When electrons in Na6Be8O11 (space group P-1) is calculated with r2SCAN+SOC, the Seebeck coefficient at 900 K (doping 1e+18 per cm³) is -569 μV/K, the Seebeck coefficient at 900 K (doping 1e+19 per cm³) is -372 μV/K, the Seebeck coefficient at 900 K (doping 1e+20 per cm³) is -185 μV/K and the Seebeck coefficient at 900 K (doping 1e+21 per cm³) is -51 μV/K. We ran r2SCAN+SOC on electron carriers in Y2CF2 (space group P-3m1) and found that its Seebeck coefficient at 900 K (doping 1e+18 per cm³) is -685 μV/K, its Seebeck coefficient at 900 K (doping 1e+19 per cm³) is -490 μV/K, its Seebeck coefficient at 900 K (doping 1e+20 per cm³) is -295 μV/K and its Seebeck coefficient at 900 K (doping 1e+21 per cm³) is -125 μV/K. We ran r2SCAN+SOC on p-type carriers in ThSiS (space group I4/mmm) (remark: The undoped crystal's own electrons and holes change the coefficient by 10 μV/K or more up to 10²¹ per cm³ at 300 K, up to 10²¹ at 600 K and up to 10²¹ at 900 K, and the second set's often at heavier doping and lower temperature too. Those values hang on the overlap, and on giving electrons and holes the same relaxation time. r2SCAN can close a real gap. HSE06 gives these bands no gap) and found that its Seebeck coefficient at 900 K (doping 1e+18 per cm³) is 47 μV/K, its Seebeck coefficient at 900 K (doping 1e+19 per cm³) is 47 μV/K, its Seebeck coefficient at 900 K (doping 1e+20 per cm³) is 49 μV/K and its Seebeck coefficient at 900 K (doping 1e+21 per cm³) is 44 μV/K. We ran r2SCAN+SOC on p-type carriers in Ag4Bi3InS8 (space group R-3m) (remark: The undoped crystal's own electrons and holes change the coefficient by 10 μV/K or more up to 10²⁰ per cm³ at 300 K, up to 10²¹ at 600 K and up to 10²¹ at 900 K, and the second set's often at heavier doping and lower temperature too. Those values hang on the overlap, and on giving electrons and holes the same relaxation time. r2SCAN can close a real gap. HSE06 gives these bands a gap of 0.06 eV) and found that its Seebeck coefficient at 900 K (doping 1e+18 per cm³) is 52 μV/K, its Seebeck coefficient at 900 K (doping 1e+19 per cm³) is 56 μV/K, its Seebeck coefficient at 900 K (doping 1e+20 per cm³) is 90 μV/K and its Seebeck coefficient at 900 K (doping 1e+21 per cm³) is 125 μV/K. When electrons in AsP3 (space group Cm) is calculated with HSE06+SOC, the Seebeck coefficient at 900 K (doping 1e+18 per cm³) is -204 μV/K, the Seebeck coefficient at 900 K (doping 1e+19 per cm³) is -379 μV/K, the Seebeck coefficient at 900 K (doping 1e+20 per cm³) is -272 μV/K and the Seebeck coefficient at 900 K (doping 1e+21 per cm³) is -110 μV/K. We ran HSE06+SOC on electrons in Li3B7O12 (space group P-1) and found that its Seebeck coefficient at 900 K (doping 1e+18 per cm³) is -597 μV/K, its Seebeck coefficient at 900 K (doping 1e+19 per cm³) is -400 μV/K, its Seebeck coefficient at 900 K (doping 1e+20 per cm³) is -210 μV/K and its Seebeck coefficient at 900 K (doping 1e+21 per cm³) is -56 μV/K. When electrons in Ti2Ru3As2 (space group R3m) is calculated with HSE06+SOC, the Seebeck coefficient at 900 K (doping 1e+18 per cm³) is -365 μV/K, the Seebeck coefficient at 900 K (doping 1e+19 per cm³) is -511 μV/K, the Seebeck coefficient at 900 K (doping 1e+20 per cm³) is -326 μV/K and the Seebeck coefficient at 900 K (doping 1e+21 per cm³) is -159 μV/K. We ran r2SCAN+SOC on holes in SrMg(SO4)2 (space group R-3) (remark: The holes are so heavy that they may hop rather than move in bands, which the calculation assumes) and found that its Seebeck coefficient at 900 K (doping 1e+18 per cm³) is 926 μV/K, its Seebeck coefficient at 900 K (doping 1e+19 per cm³) is 728 μV/K, its Seebeck coefficient at 900 K (doping 1e+20 per cm³) is 529 μV/K and its Seebeck coefficient at 900 K (doping 1e+21 per cm³) is 331 μV/K. We ran r2SCAN+SOC on p-type carriers in dzharkenite (iron diselenide) (remark: The undoped crystal's own electrons and holes change the coefficient by 10 μV/K or more up to 10¹⁸ per cm³ at 300 K, up to 10²⁰ at 600 K and up to 10²¹ at 900 K, and the second set's often at heavier doping and lower temperature too. Those values, of which some even have their sign reversed, hang on the gap, and on giving electrons and holes the same relaxation time. r2SCAN usually makes a gap too narrow. HSE06 gives these bands a gap of 1.55 eV; The holes are so heavy that they may hop rather than move in bands, which the calculation assumes) and found that its Seebeck coefficient at 900 K (doping 1e+18 per cm³) is -204 μV/K, its Seebeck coefficient at 900 K (doping 1e+19 per cm³) is -206 μV/K, its Seebeck coefficient at 900 K (doping 1e+20 per cm³) is -93 μV/K and its Seebeck coefficient at 900 K (doping 1e+21 per cm³) is 332 μV/K. We ran r2SCAN+SOC on p-type carriers in FeSn2(CN)6 (space group P-3) and found that its Seebeck coefficient at 900 K (doping 1e+18 per cm³) is 826 μV/K, its Seebeck coefficient at 900 K (doping 1e+19 per cm³) is 627 μV/K, its Seebeck coefficient at 900 K (doping 1e+20 per cm³) is 429 μV/K and its Seebeck coefficient at 900 K (doping 1e+21 per cm³) is 234 μV/K. When holes in HgZnTe2 (space group Pmn21) is calculated with r2SCAN+SOC (remark: The undoped crystal's own electrons and holes change the coefficient by 10 μV/K or more up to 10¹⁸ per cm³ at 600 K and up to 10¹⁹ at 900 K, and the second set's often at heavier doping and lower temperature too. Those values, of which some even have their sign reversed, hang on the gap, and on giving electrons and holes the same relaxation time. r2SCAN usually makes a gap too narrow. HSE06 gives these bands a gap of 0.72 eV), the Seebeck coefficient at 900 K (doping 1e+18 per cm³) is -102 μV/K, the Seebeck coefficient at 900 K (doping 1e+19 per cm³) is 295 μV/K, the Seebeck coefficient at 900 K (doping 1e+20 per cm³) is 202 μV/K and the Seebeck coefficient at 900 K (doping 1e+21 per cm³) is 77 μV/K. We ran HSE06+SOC on p-type carriers in Ba3PdAl10O20 (space group C2/m) and found that its Seebeck coefficient at 900 K (doping 1e+18 per cm³) is 734 μV/K, its Seebeck coefficient at 900 K (doping 1e+19 per cm³) is 535 μV/K, its Seebeck coefficient at 900 K (doping 1e+20 per cm³) is 336 μV/K and its Seebeck coefficient at 900 K (doping 1e+21 per cm³) is 125 μV/K. We ran HSE06+SOC on electron carriers in LuPt2B (space group P6_222) and found that its Seebeck coefficient at 900 K (doping 1e+18 per cm³) is 0 μV/K, its Seebeck coefficient at 900 K (doping 1e+19 per cm³) is 0 μV/K, its Seebeck coefficient at 900 K (doping 1e+20 per cm³) is -6 μV/K and its Seebeck coefficient at 900 K (doping 1e+21 per cm³) is -61 μV/K. When electrons in BaTa2O3(PO4)2 (space group R-3m) is calculated with r2SCAN+SOC, the Seebeck coefficient at 900 K (doping 1e+18 per cm³) is -717 μV/K, the Seebeck coefficient at 900 K (doping 1e+19 per cm³) is -520 μV/K, the Seebeck coefficient at 900 K (doping 1e+20 per cm³) is -329 μV/K and the Seebeck coefficient at 900 K (doping 1e+21 per cm³) is -177 μV/K. We ran HSE06+SOC on p-type carriers in HfSnSi2O7 (space group C2) and found that its Seebeck coefficient at 900 K (doping 1e+18 per cm³) is 793 μV/K, its Seebeck coefficient at 900 K (doping 1e+19 per cm³) is 595 μV/K, its Seebeck coefficient at 900 K (doping 1e+20 per cm³) is 397 μV/K and its Seebeck coefficient at 900 K (doping 1e+21 per cm³) is 201 μV/K. We ran HSE06+SOC on p-type carriers in Li3BS3 (lithium orthothioborate) (space group Pnma) and found that its Seebeck coefficient at 900 K (doping 1e+18 per cm³) is 778 μV/K, its Seebeck coefficient at 900 K (doping 1e+19 per cm³) is 580 μV/K, its Seebeck coefficient at 900 K (doping 1e+20 per cm³) is 382 μV/K and its Seebeck coefficient at 900 K (doping 1e+21 per cm³) is 187 μV/K.